Calculated properties

| formula | space group | case | theory | remark | result | expt. |
|---|---|---|---|---|---|---|
| K2S | Fm-3m | +2% uniaxial strain along [111] | WC | - | calculated band gap 2.38 eV | - |
| Hg1 Mn3 Te4 | Pm | - | r2SCAN+rVV10 | not the ground state | volume 32.5 Å³ per atom | - |
| Cd1 La1 Pd2 | R-3m | - | SCAN+rVV10 | - | density of states within about 0.2 eV of the Fermi level 0.479 states/eV per atom; mean Fermi velocity 5.440 10⁵ m/s | - |
| L12 Mn<sub>3</sub>Ge | - | under uniaxial strain of -2.4% in the [001] direction | WC | - | net moment 1.72 μB per atom | unstrained Mn3Ge (D0_22, I4/mmm): saturation moment per atom 0.23 μB (298 K, composition Mn3.4Ge) |
| Hf2 S5 Te3 Zr2 | Pm | - | r2SCAN+D3(BJ) | - | energy of formation -1.55 eV per atom | - |
| Cs1 Sb1 Zn1 | P6<sub>3</sub>/mmc | - | DFT (PBEsol) | - | elastic constant C13 8.16 GPa; elastic constant C33 40.04 GPa; elastic constant C44 12.38 GPa; Poisson's ratio (Hill average) 0.228; longitudinal speed of sound in a polycrystal 3.204 km/s; transverse speed of sound in a polycrystal 1.902 km/s | - |
| TiPtGe | P63/mmc | - | r2SCAN meta-GGA | - | volume 15.4 Å³ per atom | - |
| Au4 Cs2 K1 Rb1 Se4 | Imm2 | - | r2SCAN meta-GGA | - | volume 34.5 Å³ per atom | - |
| Hg1 Mg3 Se1 Te3 | Amm2 | - | DFT-LDA | - | calculated band gap 0.92 eV | - |
| Al5 As2 In1 P4 | P3m1 | - | r2SCAN50 | - | volume 21.6 Å³ per atom | - |
| IGZO | R3m | -3% equibiaxial strain in (11-20) | r2SCAN meta-GGA | - | strain normal to the (11-20) plane 3.472 % | - |
| MoCo3 | I4/mmm | - | DFT (PBEsol) | - | density of states within about 0.2 eV of the Fermi level 0.992 states/eV per atom; mean Fermi velocity 2.528 10⁵ m/s; spin polarisation near the Fermi level -12.15 %; largest spin moment on one atom 0.960 μB | - |
| Au1 Pt1 Rh1 Zr1 | Pmmm | - | r2SCAN meta-GGA | - | lattice constant a 3.845 Å; lattice constant b 4.056 Å; lattice constant c 4.200 Å; density 14.86 g/cm³; mean distance to the nearest neighbour 2.794 Å | - |
| Cu1 Ir2 Y2 | Immm | - | DFT (PBEsol) | without LO-TO splitting | top optical phonon 221 cm⁻¹ | - |
| thallium phosphide | I4/m | under 1 GPa | DFT (PBEsol) | - | lowest optical phonon at the zone centre (negative if imaginary) 27.44 cm⁻¹ | - |
| titanium nitride | P-62m | - | r2SCAN meta-GGA | - | lowest optical phonon at the zone centre (negative if imaginary) 182.5 cm⁻¹ | - |